r2SCAN run on Al₂YAsSe₆ (#1) finished: magnetic moment per atom = 0.0 Bohr magnetons per atom
PBEsol run on PtIrP (#216) finished: ΔEf = -0.4 eV per atom
HSE06 run on ZnSrNa₂Sb₂ (#11) finished: computed Eg = 0.6 eV
Boltzmann equation in PET-MAD, on a structure that the potential relaxed and DFT didn't run on BeKB₃N₄ (#187), temperature: 300 finished: wave-like tunneling fraction of κL at 300 K from the Boltzmann transport equation with a machine learning potential = 1 %, four-phonon scattering rate normalized to the total rate for heat-carrying phonons at 300 K (BTE with MLP force constants) = 14 %, mean free path above which phonons carry half of the heat at 300 K (Boltzmann transport, machine-learned potential) = 16.3 nm
PBEsol with the coupling to phonons run on Pd₅Th (#65) finished: Sommerfeld coefficient = 4.45 mJ/(mol K²)
r2SCAN run on ZrNi2Ga5 (I4/mmm) finished: ΔEf = -0.5 eV per atom
PBEsol run on Nb₂ScB₆ (#191) finished: average volume per atom = 9 Å³ per atom
r2SCAN+rVV10 run on cesium hexafluoroiodate(V) (#148) finished: ΔEf = -2.1 eV per atom
r2SCAN run on NdTlS₂ (#227) (remark: 4f levels left out) finished: computed Eg^dir = 2.09 eV
r2SCAN with spin-orbit coupling run on AuAsSe (#29) finished: r²SCAN band gap including spin–orbit coupling = 0.47 eV
r2SCAN run on Cs₂MgC₂O₆ (#166) finished: magnetic moment per atom = 0.0 Bohr magnetons per atom
linear response in PBEsol run on Li3Sc3AlGe2 (P-62m) finished: λe-ph = 0.17